Calculated properties

Formula; Space group; Case; Theory; Volume [Å³/atom]
Rh3Pb2S2; R-3m; -2% biaxial strain in the (0001) plane; PBEsol; 18.1
BaCrNiO4; Pmmn; -; PBE+U; 13.8